Relaxed structures from a DFT study of Si on P's site at the P core of the 30° Shockley partial in GaP (F-43m)

They can include metastable forms and reference structures, such as a clean host or a free molecule. Learned potentials proposed many of the starting structures, and made any amorphous part.

The defect in the dipole's cell (Ga288P287Si, charge -3), relaxed in r2SCAN:
576
Lattice="20.6184 -18.908 0.9328 19.5518 18.908 -0.8187 0 0 15.4207" pbc="T T T"
P 12.013 9.042 -0.342
Ga 27.626 9.842 -0.272
P 16.534 5.894 -0.176
Ga 25.442 6.679 -0.195
P 18.741 9.034 -0.154
P 25.415 9.032 -0.198
Ga 14.256 9.82 -0.223
P 14.282 12.188 -0.196
Ga 16.588 3.532 -0.113
Ga 23.286 3.533 -0.092
P 23.225 5.89 -0.144
Ga 18.762 6.674 -0.143
Ga 20.969 9.82 -0.147
P 20.972 12.178 -0.111
Ga 16.525 12.968 -0.123
Ga 23.199 12.971 -0.137
P 23.225 15.326 -0.061
Ga 14.616 0.377 0.048
P 16.582 15.329 -0.039
Ga 18.824 16.131 -0.011
P 12.469 -0.44 0.104
Ga 25.823 -2.747 0.23
Ga 12.476 -2.802 0.261
P 28.167 -6.67 0.391
Ga 10.33 -6.054 0.444
P 10.34 -3.76 0.438
P 30.423 -3.448 0.389
Ga 30.406 -5.837 0.482
P 8.076 -6.735 0.576
Ga 5.892 -2.769 0.7
Ga 32.691 -2.702 0.828
P 5.915 -0.405 0.907
Ga 3.771 0.403 0.966
P 39.601 -0.408 1.067
Ga 37.414 0.397 1.121
P 32.863 -0.355 1.229
P 4.06 2.764 1.179
Ga 6.345 3.518 1.272
P 6.387 5.894 1.347
Ga 33.164 3.603 1.444
P 33.202 5.95 1.479
Ga 8.644 6.649 1.506
P 10.983 2.675 1.624
P 30.95 2.887 1.61
Ga 28.759 6.733 1.611
P 28.748 9.071 1.631
Ga 10.892 9.855 1.56
P 9.214 -0.617 1.671
Ga 13.202 3.509 1.727
P 13.16 5.883 1.657
P 26.56 5.902 1.724
Ga 15.394 6.67 1.737
P 15.384 9.037 1.717
Ga 24.306 9.824 1.739
P 17.732 2.747 1.835
P 24.405 2.748 1.84
Ga 19.948 3.533 1.847
Ga 26.613 3.543 1.777
P 19.889 5.892 1.792
Ga 22.11 6.677 1.784
P 22.084 9.034 1.775
Ga 17.619 9.819 1.771
P 17.634 12.181 1.806
P 24.305 12.176 1.771
Ga 19.867 12.97 1.826
P 28.883 -0.391 1.883
Ga 24.532 0.389 1.938
P 19.91 15.329 1.906
Ga 22.141 16.133 1.889
P 15.704 -0.406 2.002
P 22.324 -0.403 1.975
Ga 11.308 0.331 1.988
Ga 17.888 0.39 1.976
P 18.002 -16.142 2.125
Ga 20.231 -15.346 2.1
P 20.234 -3.544 2.106
Ga 15.783 -2.764 2.116
Ga 22.455 -2.761 2.11
P 20.295 -12.983 2.171
Ga 15.865 -12.181 2.223
Ga 22.531 -12.201 2.187
P 15.869 -9.827 2.244
P 22.55 -9.835 2.209
Ga 18.089 -9.044 2.204
P 18.068 -6.687 2.185
P 24.777 -6.692 2.225
Ga 13.622 -5.926 2.245
Ga 20.289 -5.903 2.173
P 13.591 -3.575 2.189
P 26.97 -3.536 2.2
Ga 29.202 -2.709 2.24
Ga 30.936 0.629 2.242
Ga 24.788 -9.058 2.259
Ga 27.013 -5.899 2.293
Ga 9.225 -2.888 2.319
P 29.278 -9.869 2.396
Ga 11.435 -9.103 2.355
P 11.433 -6.777 2.364
P 31.53 -6.668 2.444
Ga 6.973 -5.934 2.521
P 6.987 -3.594 2.585
Ga 33.782 -5.913 2.654
P 33.833 -3.549 2.738
Ga 36.1 -2.779 2.832
Ga 7.263 0.307 2.786
P 2.67 -0.408 2.865
Ga 0.497 0.401 2.919
P 36.324 -0.42 3.036
Ga 34.136 0.361 3.131
P 7.513 2.675 3.182
P 34.244 2.751 3.329
Ga 32.1 6.725 3.429
Ga 9.792 3.42 3.493
Ga 29.885 3.701 3.549
P 9.777 5.826 3.46
P 29.859 6.022 3.541
P 12.014 9.041 3.512
Ga 12.009 6.655 3.56
Ga 14.255 9.825 3.633
Ga 27.636 9.847 3.577
P 14.365 2.739 3.694
P 27.726 2.759 3.698
Ga 16.586 3.529 3.742
P 16.533 5.892 3.679
P 23.231 5.894 3.71
Ga 18.761 6.674 3.712
Ga 25.447 6.69 3.658
P 18.743 9.035 3.7
P 25.42 9.043 3.655
Ga 20.971 9.823 3.707
P 14.276 12.194 3.661
P 20.981 12.182 3.741
Ga 16.52 12.97 3.737
Ga 23.208 12.979 3.714
Ga 27.799 0.377 3.827
P 21.075 2.746 3.786
Ga 23.286 3.535 3.762
P 16.572 15.331 3.827
P 23.248 15.333 3.783
P 19.004 -0.4 3.916
P 25.605 -0.404 3.904
Ga 14.543 0.379 3.892
Ga 21.206 0.387 3.895
Ga 18.815 16.13 3.851
P 21.325 -16.139 4.021
Ga 23.578 -15.35 4.042
Ga 19.108 -2.758 4.025
P 12.364 -0.424 3.964
Ga 16.901 -15.349 4.071
P 16.962 -12.984 4.136
P 23.642 -12.984 4.117
Ga 19.186 -12.197 4.106
P 19.2 -9.834 4.13
Ga 21.429 -9.051 4.133
P 21.412 -6.69 4.11
Ga 16.95 -5.902 4.114
Ga 23.642 -5.91 4.137
P 16.9 -3.547 4.054
P 23.587 -3.55 4.062
Ga 12.456 -2.783 4.101
Ga 25.814 -2.755 4.094
Ga 25.895 -12.219 4.197
P 25.917 -9.843 4.201
Ga 14.758 -9.044 4.183
P 14.738 -6.694 4.171
P 28.17 -6.671 4.245
P 30.436 -3.446 4.24
P 12.548 -9.845 4.272
Ga 28.161 -9.054 4.299
Ga 10.307 -5.957 4.274
Ga 30.41 -5.836 4.335
P 10.283 -3.628 4.267
P 8.079 -6.719 4.427
Ga 5.923 -2.753 4.551
Ga 32.726 -2.735 4.672
P 6.042 -0.4 4.71
Ga 31.003 0.626 4.723
Ga 3.861 0.384 4.763
P 39.563 -0.408 4.949
Ga 37.37 0.395 5.011
P 4.082 2.751 5.021
P 33.049 -0.414 5.077
Ga 6.375 3.47 5.111
P 6.4 5.863 5.188
Ga 33.184 3.608 5.279
P 33.21 5.953 5.334
P 30.986 2.871 5.427
Ga 8.649 6.64 5.355
Ga 10.891 9.853 5.414
P 9.075 -0.56 5.528
P 10.978 2.676 5.493
P 13.16 5.882 5.514
Ga 28.756 6.75 5.492
P 28.744 9.089 5.497
Ga 13.194 3.508 5.589
Ga 26.605 3.551 5.613
P 19.888 5.891 5.646
P 26.557 5.911 5.58
Ga 15.393 6.67 5.591
Ga 22.11 6.677 5.637
P 15.386 9.037 5.571
P 22.084 9.034 5.63
Ga 17.622 9.819 5.625
Ga 24.306 9.827 5.594
P 24.304 12.178 5.626
P 29.06 -0.341 5.729
P 17.727 2.748 5.691
P 24.399 2.75 5.696
Ga 19.945 3.531 5.703
P 17.641 12.18 5.658
Ga 19.875 12.972 5.677
Ga 22.161 16.137 5.734
P 15.664 -0.4 5.843
P 22.304 -0.405 5.845
Ga 17.862 0.389 5.822
Ga 24.502 0.391 5.818
P 19.926 15.331 5.755
Ga 11.162 0.313 5.867
P 17.993 -16.143 5.985
Ga 20.225 -15.347 5.958
P 20.293 -12.983 6.028
Ga 22.53 -12.198 6.044
P 18.066 -6.685 6.046
Ga 20.287 -5.903 6.031
P 13.566 -3.553 6.042
P 20.23 -3.545 5.968
Ga 15.765 -2.758 5.969
Ga 22.449 -2.762 5.969
Ga 15.87 -12.177 6.078
P 15.871 -9.823 6.103
P 22.552 -9.833 6.064
Ga 24.792 -9.053 6.113
Ga 18.09 -9.041 6.062
P 24.785 -6.685 6.079
Ga 13.611 -5.905 6.098
Ga 27.024 -5.888 6.146
P 26.993 -3.519 6.052
Ga 29.23 -2.678 6.088
P 29.28 -9.875 6.248
Ga 11.422 -9.061 6.203
P 11.408 -6.722 6.199
Ga 9.179 -2.763 6.204
P 31.528 -6.669 6.301
Ga 6.969 -5.926 6.376
P 6.979 -3.591 6.447
Ga 33.778 -5.912 6.519
P 33.822 -3.547 6.616
Ga 36.085 -2.768 6.698
P 2.732 -0.403 6.682
Ga 7.301 0.31 6.732
Ga 0.548 0.398 6.75
P 36.254 -0.404 6.932
Ga 34.05 0.419 7.051
P 7.505 2.69 7.063
P 34.233 2.783 7.195
P 9.776 5.834 7.318
Ga 32.092 6.729 7.278
Ga 9.781 3.431 7.352
Ga 29.891 3.598 7.383
P 29.874 5.954 7.385
Ga 12.009 6.659 7.415
P 12.016 9.044 7.367
Ga 27.629 9.864 7.435
P 27.708 2.776 7.543
P 16.531 5.893 7.535
Ga 25.443 6.688 7.515
P 25.418 9.043 7.512
Ga 14.258 9.822 7.488
P 14.285 12.189 7.514
Ga 27.876 0.423 7.62
P 14.36 2.74 7.553
P 21.071 2.745 7.643
Ga 16.58 3.529 7.599
Ga 23.285 3.536 7.619
P 23.226 5.894 7.567
Ga 18.76 6.674 7.567
P 18.742 9.035 7.556
Ga 20.971 9.824 7.562
P 20.98 12.183 7.597
Ga 16.528 12.969 7.587
Ga 23.207 12.98 7.569
P 23.243 15.335 7.643
P 25.664 -0.392 7.73
Ga 14.516 0.378 7.75
P 16.589 15.33 7.672
Ga 18.834 16.131 7.699
P 12.334 -0.411 7.822
P 18.971 -0.399 7.773
Ga 21.178 0.386 7.755
P 21.34 -16.141 7.868
Ga 23.592 -15.356 7.883
Ga 16.901 -15.345 7.932
P 16.881 -3.541 7.909
P 23.596 -3.544 7.913
Ga 19.094 -2.757 7.88
Ga 25.825 -2.746 7.941
P 16.963 -12.982 7.992
P 23.648 -12.988 7.966
Ga 19.187 -12.196 7.963
Ga 25.902 -12.228 8.035
P 19.204 -9.833 7.985
P 25.92 -9.849 8.048
Ga 14.749 -9.039 8.037
Ga 21.432 -9.05 7.987
P 14.723 -6.685 8.026
P 21.417 -6.688 7.964
Ga 16.938 -5.898 7.969
Ga 23.647 -5.905 7.989
Ga 12.433 -2.764 7.966
P 12.533 -9.83 8.12
Ga 28.161 -9.057 8.149
P 28.167 -6.673 8.1
Ga 10.296 -5.928 8.132
P 10.259 -3.601 8.125
P 30.423 -3.45 8.099
Ga 30.406 -5.839 8.192
P 8.073 -6.708 8.283
Ga 5.917 -2.757 8.414
Ga 32.691 -2.703 8.539
P 6.021 -0.399 8.599
Ga 3.847 0.391 8.625
P 39.616 -0.409 8.784
Ga 37.425 0.395 8.836
P 32.861 -0.357 8.942
P 4.077 2.759 8.877
Ga 6.362 3.505 8.964
P 6.394 5.888 9.045
Ga 33.164 3.604 9.153
P 33.203 5.951 9.186
Ga 8.647 6.651 9.21
P 30.951 2.888 9.319
Ga 28.76 6.743 9.319
P 28.744 9.085 9.338
Ga 10.893 9.856 9.269
P 10.973 2.686 9.351
Ga 13.19 3.512 9.446
P 13.159 5.886 9.37
P 26.561 5.908 9.433
Ga 15.393 6.671 9.448
P 15.385 9.038 9.428
Ga 24.304 9.825 9.449
P 9.078 -0.548 9.534
P 17.721 2.746 9.547
P 24.406 2.75 9.549
Ga 26.614 3.547 9.486
P 19.884 5.889 9.502
Ga 22.107 6.676 9.494
P 22.082 9.033 9.486
Ga 17.621 9.821 9.481
P 17.639 12.183 9.516
P 24.3 12.176 9.483
Ga 19.874 12.974 9.534
P 28.884 -0.391 9.592
Ga 24.533 0.391 9.647
Ga 19.94 3.529 9.558
P 19.925 15.334 9.616
Ga 22.162 16.137 9.597
P 15.626 -0.396 9.714
P 22.324 -0.403 9.682
Ga 11.167 0.33 9.748
Ga 17.834 0.387 9.685
P 18.007 -16.143 9.835
Ga 20.236 -15.349 9.807
P 20.233 -3.545 9.815
Ga 15.748 -2.753 9.829
Ga 22.454 -2.761 9.819
P 20.299 -12.985 9.88
Ga 15.866 -12.18 9.932
Ga 22.535 -12.202 9.894
P 22.552 -9.837 9.917
Ga 18.09 -9.043 9.913
P 18.068 -6.686 9.893
P 24.779 -6.692 9.932
Ga 20.289 -5.903 9.882
P 13.545 -3.543 9.906
P 26.972 -3.537 9.909
Ga 29.203 -2.71 9.95
P 15.87 -9.825 9.952
Ga 24.79 -9.058 9.962
Ga 13.599 -5.896 9.957
Ga 27.015 -5.9 10.001
Ga 30.935 0.63 9.952
P 29.28 -9.867 10.103
Ga 11.415 -9.043 10.059
P 11.391 -6.697 10.064
Ga 9.169 -2.77 10.082
P 31.532 -6.667 10.154
Ga 6.965 -5.933 10.236
P 6.974 -3.6 10.308
Ga 33.784 -5.912 10.364
P 33.836 -3.549 10.448
Ga 36.104 -2.779 10.541
P 2.739 -0.401 10.556
Ga 0.545 0.397 10.621
Ga 7.25 0.361 10.568
P 36.327 -0.42 10.746
Ga 34.138 0.36 10.84
P 7.486 2.723 10.916
P 34.247 2.75 11.037
Ga 32.096 6.734 11.127
Ga 9.774 3.443 11.205
P 9.773 5.843 11.174
P 29.858 6.024 11.247
P 12.015 9.046 11.224
Ga 29.885 3.703 11.257
Ga 12.009 6.661 11.272
Ga 14.256 9.827 11.344
Ga 27.635 9.845 11.289
P 14.352 2.737 11.41
P 27.726 2.76 11.406
P 16.528 5.889 11.391
P 23.229 5.892 11.419
Ga 18.757 6.671 11.423
Ga 25.446 6.689 11.367
P 18.741 9.033 11.41
P 25.418 9.041 11.366
Ga 20.97 9.822 11.418
P 14.279 12.197 11.371
Ga 16.523 12.972 11.446
Ga 23.208 12.977 11.428
Ga 27.8 0.377 11.535
P 21.073 2.744 11.494
Ga 16.577 3.524 11.456
Ga 23.285 3.533 11.471
P 20.979 12.181 11.452
P 16.577 15.333 11.536
P 23.248 15.335 11.505
P 18.995 -0.401 11.608
P 25.606 -0.404 11.612
Ga 14.473 0.376 11.636
Ga 21.199 0.386 11.595
Ga 18.822 16.132 11.557
P 21.335 -16.141 11.727
Ga 23.586 -15.353 11.74
Ga 19.102 -2.759 11.729
P 12.267 -0.406 11.741
Ga 16.904 -15.35 11.779
P 16.964 -12.986 11.843
P 23.646 -12.985 11.823
Ga 19.189 -12.198 11.814
P 19.203 -9.835 11.837
Ga 21.431 -9.052 11.84
P 21.413 -6.691 11.818
Ga 16.945 -5.901 11.818
Ga 23.644 -5.912 11.845
P 23.589 -3.551 11.769
P 16.892 -3.546 11.752
Ga 12.417 -2.759 11.841
Ga 25.816 -2.755 11.802
Ga 25.895 -12.209 11.89
P 25.917 -9.835 11.904
Ga 14.756 -9.041 11.886
P 14.732 -6.69 11.869
P 30.437 -3.445 11.95
P 12.542 -9.833 11.959
Ga 28.162 -9.052 12.006
P 28.171 -6.669 11.955
Ga 10.277 -5.908 12.013
Ga 30.411 -5.835 12.045
P 10.228 -3.564 12.032
P 8.068 -6.722 12.142
Ga 5.931 -2.778 12.281
Ga 32.727 -2.734 12.381
Ga 31.002 0.627 12.432
P 6.066 -0.412 12.454
Ga 3.88 0.395 12.493
P 39.582 -0.406 12.646
Ga 37.383 0.396 12.714
P 4.076 2.764 12.733
P 33.048 -0.413 12.785
Ga 6.344 3.54 12.816
P 6.388 5.911 12.897
Ga 33.184 3.609 12.983
P 33.209 5.954 13.033
P 30.985 2.872 13.135
Ga 8.646 6.656 13.068
Ga 10.892 9.858 13.125
P 10.961 2.689 13.202
P 13.157 5.885 13.227
Ga 28.755 6.743 13.201
P 28.744 9.081 13.206
Ga 13.185 3.509 13.3
Ga 26.605 3.548 13.322
P 26.556 5.907 13.289
Ga 15.391 6.671 13.303
Ga 22.107 6.671 13.347
P 15.385 9.037 13.281
P 22.077 9.026 13.341
Ga 17.621 9.818 13.335
Ga 24.298 9.812 13.306
P 24.288 12.158 13.343
P 29.06 -0.34 13.438
P 17.729 2.745 13.399
P 24.399 2.748 13.405
Ga 19.946 3.528 13.412
P 19.885 5.887 13.356
P 17.639 12.18 13.369
Ga 19.872 12.972 13.389
P 15.686 -0.407 13.536
P 22.304 -0.407 13.546
Ga 17.876 0.386 13.52
Ga 24.502 0.389 13.523
P 19.92 15.331 13.467
Ga 22.154 16.138 13.45
P 17.997 -16.142 13.694
Ga 20.23 -15.348 13.665
P 20.296 -12.984 13.736
P 18.067 -6.687 13.748
Ga 20.288 -5.905 13.737
P 13.575 -3.569 13.741
P 20.231 -3.547 13.67
Ga 15.771 -2.764 13.675
Ga 22.45 -2.764 13.675
Ga 11.117 0.34 13.7
Ga 15.871 -12.178 13.783
Ga 22.533 -12.199 13.751
P 15.871 -9.825 13.805
P 22.553 -9.833 13.773
Ga 24.792 -9.053 13.822
Ga 18.091 -9.043 13.768
P 24.786 -6.685 13.789
Ga 13.614 -5.919 13.804
P 26.993 -3.519 13.762
Ga 29.231 -2.677 13.798
Ga 11.426 -9.08 13.9
P 11.415 -6.747 13.892
Ga 27.024 -5.888 13.856
P 29.28 -9.864 13.96
P 31.528 -6.665 14.011
Ga 6.952 -5.963 14.094
Ga 9.176 -2.862 14.053
Ga 33.779 -5.91 14.228
P 6.961 -3.638 14.178
P 33.822 -3.545 14.325
Ga 36.085 -2.767 14.405
P 2.731 -0.4 14.4
Ga 0.543 0.399 14.459
Ga 7.072 0.39 14.454
P 36.256 -0.402 14.633
Si 9.16 -0.592 14.74
Ga 34.05 0.422 14.757
P 7.438 2.743 14.762
P 34.232 2.787 14.902
P 9.765 5.835 15.031
Ga 32.096 6.715 14.982
Ga 9.75 3.432 15.052
Ga 29.891 3.594 15.093
P 29.874 5.948 15.095
Ga 12.003 6.656 15.127
Ga 27.874 0.421 15.33
P 14.372 2.734 15.258
P 27.706 2.774 15.253
P 25.661 -0.393 15.44
P 21.074 2.743 15.352
P 18.989 -0.402 15.472
Ga 21.191 0.384 15.46
P 21.334 -16.14 15.581
Ga 23.583 -15.352 15.6
Ga 16.901 -15.344 15.64
P 16.896 -3.549 15.61
P 23.595 -3.544 15.623
Ga 19.104 -2.76 15.586
P 16.961 -12.98 15.701
P 23.645 -12.984 15.679
Ga 19.187 -12.196 15.671
P 19.203 -9.833 15.694
Ga 14.753 -9.052 15.743
Ga 21.432 -9.05 15.697
P 14.734 -6.7 15.727
P 21.415 -6.688 15.673
Ga 16.946 -5.906 15.675
Ga 23.647 -5.906 15.7
Ga 25.895 -12.216 15.756
P 12.539 -9.849 15.819
P 25.916 -9.841 15.765
Ga 28.16 -9.053 15.863
